DFT results

Compound  Case  Method  Mean internuclear distance r of the bonds taking part in the stretch [angstrom]  Cartesian interatomic force constant along the bond [eV/Å²]
SiO2(101) (α-cristobalite, 4.9 single silanols/nm²)  band of the O-H stretch of OH bonded to Sn (3 modes per cell) at the reacting site before the step Sn-O-H* + HfCl4 → Sn-O-HfCl3* + HCl (earlier: SnCl4 binds at O-H and loses Cl as HCl, then H2O replaces the grafted group's Cl with OH, releasing HCl (three times)), 1.6 nm² supercell  r2SCAN+rVV10  0.964  49.3